Q: What does r2SCAN+rVV10//rev-vdW-DF2 give for the elementary step Al(C2H5)3* → Al(C2H5)2* + C2H5* over the Al termination of Al3Ti(110) covered by an additional 17.1 Al atoms per nm² (supercell area of 1.4 nm²) (remark: the same calculation in rev-vdW-DF2 missed its lab check on clean surfaces' barriers; the surface itself rearranges)?
A: The activation barrier from the adsorbed reactant is 0.32 eV and the energy of the transition state relative to the gas-phase reactant is -0.62 eV.